DFT results

Compound & Symmetry & Theory & Remark & Energy of mixing from H3GaNF3 and H3InNF3 in the Aem2 structure [meV/atom] \\
\hline
H6InGaN2F6 & Cm, no. 8 & HSE06 & doubtful: it includes the strain energy of another functional's geometry & -1.243 \\